[transition-state theory on r2SCAN+rVV10 (no better than guessing on published processes)] clean Ru(0001) vs. a-Si3N4 bearing 4.3 NH2/nm² and 4.3 NH/nm², initial uptake of bis(ethylcyclopentadienyl)ruthenium after the inhibitor hexafluoroacetylacetone (enol) (100 Pa; a layer with a one-molecule gap in each cell wherever it stays), p_precursor = 10 Pa (remark: this method missed its lab check on sticking probabilities; first steps on ideal surfaces, not a film's selectivity; one patch of a glass that a learned potential made; the slab has a lower form; this approach missed its lab check on selectivity; uptake on Ru(0001) may be too high): base-10 logarithm of the uptake rate on Ru(0001) relative to Si3N4 at 150 °C = 22.4, base-10 logarithm of the uptake rate on Ru(0001) relative to Si3N4 at 250 °C = 18.9, base-10 logarithm of the uptake rate on Ru(0001) relative to Si3N4 at 350 °C = 16.6